Li2PdCl4 (Cmce) by r²SCAN → shear modulus 16 GPa, Young's modulus 40 GPa
VFeCo4Ga2 (R-3m) by r2SCAN+DMFT at 600 K with a fixed double counting → magnetic ions' share of the states at the poorer edge of the gap by DMFT, taken as 0 if there is no gap or a wide band sets it 0.00 %, mean lasting moment of the Fe atoms by DMFT 2.59 μB
Ti4Tc3Pt (Pmmm) by r²SCAN → shear modulus 97 GPa, Young's modulus 252 GPa
Co2AlO4 (Imma) by r²SCAN → volume 9.4 Å³ per atom
Sb2Se5 (Fdd2) by HSE06 → calculated least direct gap 1.62 eV
YMn2Ge2 (I4/mmm) by PBEsol+DMFT at 600 K with a fixed double counting, paramagnetic → paramagnet's gap by DMFT 0.0 eV, largest instantaneous local moment along one axis by DMFT 3.31 μB, paramagnet's largest lasting local moment along one axis by DMFT 3.02 μB
Al3BN4 (Cm) by r²SCAN → net magnetic moment 0.00 μB per atom
orthorhombic NaClO4 (Cmcm) by derived from diffusion Monte Carlo on cohesion (with LDA's fixed nodes) and from the RPA on formation and cohesion (on r2SCAN's orbitals) → shortfall of the RPA's cohesive energy 0.22 eV per atom
half-Heusler ScAuSn by HSE06 → calculated least direct gap 1.68 eV, calculated band gap with spin-orbit coupling 0.16 eV
magnesite (MgCO3) by r2SCAN+rVV10 → shear modulus 74 GPa, Young's modulus 185 GPa [expt.: shear modulus = 68 GPa (magnesite, single crystal, 298 K, isotropic average), Young's modulus = 169.7 GPa (magnesite)]
Li2VF5 (C2/c) by r2SCAN+U → density 3.18 g/cm³, energy above competing phases 2 meV/atom
SrCaMgP2 (Cmc2_1), (130) face by r²SCAN → ionization potential 3.31 eV